cubic IrRuZnGa in F$\bar{4}$3m, cubic by DFT-LDA → DOS near E$_F$ (about ±0.2 eV) 0.947 states/eV per atom, Fermi-surface average of v$_F$ 4.296 10⁵ m/s
tetragonal NpRh$_2$Ge$_2$ in I4/mmm, tetragonal, under uniaxial strain of +4.5% in the [001] direction by BEEF-vdW (remark: doubtful: the cells may be in different spin or electronic states, so their differences needn't come from the stated change) → DOS near E$_F$ (about ±0.2 eV) 1.036 states/eV per atom, near-E$_F$ spin polarization 56.20 %, largest atomic spin magnetic moment 4.053 μB, E(ε) − E(0) -2.846 meV/atom, uniaxial stress (+ tensile, − compressive) 5.031 GPa